Computed values

Tl(0001)–rhombohedral trifluoride-type AlF$_{3}$(01$\bar{1}$2) interface | r²SCAN+rVV10 (remark: this method failed a lab check: a work of adhesion's change between two substrates) | interfacial cleavage energy 0.26 J/m² | work of adhesion (limited to the metal's work of cohesion) 0.26 J/m² | contact angle θ 116 °
hexagonal GaN(10$\bar{1}$0)/KCuO$_{2}$(110) heterojunction | r²SCAN+rVV10 with HSE06 band edges | barrier height for holes going from GaN to KCuO$_{2}$ 1.53 eV | barrier height for electrons going from KCuO$_{2}$ to GaN 1.79 eV